DFT results

| compound | space group | case | functional | remark | result |
|---|---|---|---|---|---|
| Pd2Al3 | P-3m1 | interstitial O next to a vacancy of Al, vacancy on the 1a Al site | RPBE + defect scattering theory | not checked against measurements; only metastable, as the same atoms are lower as a pair | residual resistivity in the dilute limit (averaged over directions) 31.8 μΩ cm per at.% |
| amorphous In-Zn oxide (In:Zn = 1:5) | - | O atom (bonded to 3 Zn; to 1 In and 3 Zn without the defect; 1.64 Å from the defect) at interstitial H (charge -1; as a hydroxyl; nearest metals Zn at 2.3 Å, Zn at 2.3 Å, Zn at 2.5 Å, Zn at 2.5 Å and In at 2.6 Å) | HSE06 on r2SCAN geometries | such values missed their lab check; a learned potential made the glass; it may ionize in a larger cell; metals trap two of the electrons, and in HSE06 such forms are almost never as stable as charge +1; the sign means little, as η is near 1 | quadrupole coupling C_Q of ¹⁷O 3.37 MHz |